InAl4P3Sb2 (R3m), (11-20) surface, 4.1 Å film by HSE06 → VBM depth below vacuum 5.95 eV
Rh₂O₃(II), (100) surface, d_slab = 3.6 Å by r2SCAN → VBM depth below vacuum 4.65 eV
SnPb₄Se₂Te₃ (100) surface (I4mm, #107), d_slab = 8.9 Å by PBEsol → VBM depth below vacuum 4.50 eV
SnZrO₄ (001) surface (C2/c, #15), d_slab = 7.6 Å by LDA → VBM depth below vacuum 6.91 eV
AgSbTe₂ (010) surface (C2/m, #12), d_slab = 8.6 Å by r2SCAN → VBM depth below vacuum 4.29 eV
Bi₂SO₆ (001) surface (C2/c, #15), d_slab = 11.7 Å by HSE06 → VBM depth below vacuum 6.70 eV
ordered SnS₁.₅Te₀.₅ (C2/m, #12), freestanding sheet, 2-layer stack by r2SCAN+D3(BJ) → VBM depth below vacuum 6.13 eV
K₃OBr (100) surface (P4/mbm, #127), d_slab = 7.3 Å by HSE06 → VBM depth below vacuum 2.89 eV
BSi₂As (110) surface (I4̄2d, #122), d_slab = 3.6 Å by LAK → VBM depth below vacuum 4.90 eV
ZnTl₂SiTe₄ (100) surface (I4̄2m, #121), d_slab = 16.7 Å by HSE06 → VBM depth below vacuum 5.81 eV
ordered MgBr₀.₅I₁.₅ (Pm, #6), freestanding sheet, 1 monolayer by HSE06+D3 → VBM depth below vacuum 7.00 eV
Tl₃ClBr₂ (001) surface (Immm, #71), d_slab = 13.7 Å by r2SCAN → VBM depth below vacuum 5.70 eV
HfTeSe₄ (C2/m, #12), freestanding sheet, 2-layer stack by r2SCAN+D3(BJ) → VBM depth below vacuum 5.66 eV
Pd₂ZrO₆ (112̄0) surface (P3̄1m, #162), d_slab = 10.2 Å by LDA → VBM depth below vacuum 6.80 eV
SrRa₂Po₃ (101̄0) surface (P3̄m1, #164), d_slab = 17.4 Å by PBEsol → VBM depth below vacuum 4.25 eV
CuGa2AsTe2, (100) film, about 10 Å thick (on the ordered crystal's own axes), with Bi for the outermost As by PBEsol → VBM depth below vacuum 3.86 eV